Computed values

- Ba₂CuMgCr₂F₁₄ (C2/c, monoclinic): r2SCAN+U E_above_hull 24 meV atom⁻¹, ρ 4.69 g/cm^3
- V₂O₃(OH)₃ (P1̄, triclinic): r2SCAN+U E_above_hull 46 meV atom⁻¹, ρ 3.04 g/cm^3
- Na₅Np₃O₁₂ (P6̄2m, hexagonal): DFT-r2SCAN magnetic moment per atom 0.0 μB/atom
- magnesium germanium nitride (MgGeN₂) (I4̄2d, tetragonal): DFT-r2SCAN conduction-band effective mass parallel to the ab plane 0.27 m_0, electron effective mass me* along the c direction 0.24 m_0
- CuNbO₃ (Pnma, orthorhombic): DFT-r2SCAN Cu 3d orbital occupancy per atom 9.7, barycentre of the filled part of the Cu 3d band referenced to the valence band edge Ev -0.91 eV, Nb 4d orbital occupancy per atom 2.6, barycentre of the filled part of the Nb 4d band referenced to the valence band edge Ev -5.68 eV, O 2p orbital occupancy per atom 4.9, barycentre of the filled part of the O 2p band referenced to the valence band edge Ev -4.87 eV
- ThHfN2Te (P21/m): DFT-r2SCAN magnitude of the Hf quadrupole coupling constant 2836 MHz, highest pure quadrupole resonance frequency of hafnium 604 MHz, Te-site Vzz -7.71 ×10²¹ V/m², (Vxx − Vyy)/Vzz at the Te site 0.75
- Mg₂Ru₅GeSi₂ (P4/mbm, tetragonal): DFT-HSE06 largest magnitude of the magnetisation integrated over one Ru-centred atomic sphere 0.29 μ_B
- BaZnSn (P6̄m2, hexagonal): DFT-r2SCAN energy width ΔE of the hyperbolic window 0.00 eV, average interband ε₂ between 800 and 2500 nm 15
- Na₃Am₂(BO₃)₃ (Amm2, orthorhombic): DFT-r2SCAN magnitude of the Am spin magnetic moment with spin-orbit coupling 5.32 μ_B, total spin magnetization with SOC 0.07 μB per formula unit
- YSc₂ZrSb₂ (I4mm, tetragonal): DFT-r2SCAN average Bader charge of Y 1.52 e, average Bader charge of Sc 0.99 e, average Bader charge of Zr 0.81 e, average Bader charge of Sb -2.15 e
- CsCdTiCl₆ (C2, monoclinic): r2SCAN+U+rVV10 shortest Ti–Cl bond length 2.43 Å, shortest Cd–Cl bond length 2.60 Å, shortest Cs–Cl bond length 3.42 Å
- Sr2IrO3 (Immm): DFT-r2SCAN elastic stiffness C44 62.1 GPa, elastic stiffness C55 51.2 GPa, elastic stiffness C66 44.7 GPa
- Cs₂Li₂SiS₄ (P1̄, triclinic): r2SCAN+rVV10 shifted to the HSE06 gap long-wavelength refractive index 1.95, optical permittivity ε_opt 3.79, RI at 589 nm 2.00, Δn(λ → ∞) 0.023, birefringence value (Δn) at λ = 589 nm 0.028, Abbe's number 25
- RbK₂TlBr₆ (R3, rhombohedral): r2SCAN+rVV10 electron DOS effective mass 1.1 m_0, CB effective density of states at 300 K 2.8e+19 cm^-3, CB1–CB2 separation 3.45 eV, hole mass 21 m_0, hole density-of-states effective mass 26 m_0, Nv at 300 K 3.3e+21 cm^-3
- AgHgAlF₆ (P3̄1c, trigonal): DFT-r2SCAN E(VB) − E(VB−1) 0.00 eV
- KCuHfSe₂S (Cmcm, orthorhombic): DFT-r2SCAN Se-site Vzz 5.61 ×10²¹ V/m², (Vxx − Vyy)/Vzz at the Se site 0.54, S-site Vzz -2.11 ×10²¹ V/m², (Vxx − Vyy)/Vzz at the S site 0.81, magnitude of the S quadrupole coupling constant 3.55 MHz, highest pure quadrupole resonance frequency of sulfur 1.96 MHz
- TaMoPt₆ (Pmm2, orthorhombic): DFT-r2SCAN wavelength of the dip in reflectivity 550 nm, reflectance at the dip 56 %
- Ba₃NiIr₂O₉ (P6₃/mmc, hexagonal): r2SCAN+U magnetization 0.34 T, Fermi-level spin polarization -100 %
- BaCuSe2 (P4/nmm): r2SCAN+rVV10 reflectivity for light of wavelength 450 nm 17 %, reflectivity for light of wavelength 550 nm 12 %, reflectivity for light of wavelength 633 nm 19 %, reflectivity for light of wavelength 650 nm 20 %
- CaAuAs (P6₃/mmc, hexagonal): DFT-r2SCAN (remark: metallic, and in good metals electrons carry most of the heat) Pugh's ductility index (B/G) 2.15, longitudinal sound velocity vL 3.81 km/s, speed of sound (transverse waves) 2.04 km/s, Debye-averaged speed of sound 2.28 km/s, Debye temperature 241 K, κL,min 0.55 W/mK
- BaAu₂In (R3̄m, rhombohedral): DFT-r2SCAN bare intraband plasma frequency ħω_p 5.39 eV, lowest unscreened intraband plasma energy over electric-field directions 2.53 eV, lowest bulk plasmon energy 7.87 eV, Q_LSP (−ε′/ε″) at 633 nm 0.76, solar absorptivity of the opaque material 39 %, T_vis of a 10 nm film 51 %
- (NH₄)₂VO(P₂O₇) (P4bm, tetragonal): r2SCAN+U+rVV10 shortest N–H bond length 1.02 Å, shortest P–O bond length 1.50 Å, shortest V–O bond length 1.59 Å
- Ba₂Au₂BiSb (P6̄m2, hexagonal): r2SCAN+rVV10 400–700 nm absorption cross section per volume of a sphere in water in the small-particle limit 15 μm²/μm³, 700–1350 nm absorption cross section per volume of a sphere in water in the small-particle limit 2.3 μm²/μm³
- Tl₃BiNp₂O₉ (P3̄m1, trigonal): r2SCAN shifted to the HSE06 gap long-wavelength refractive index 2.56, optical permittivity ε_opt 6.57, RI at 589 nm 2.77, Δn(λ → ∞) 0.005, birefringence value (Δn) at λ = 589 nm 0.007, direct absorption edge (α = 1 μm⁻¹) 2.75 eV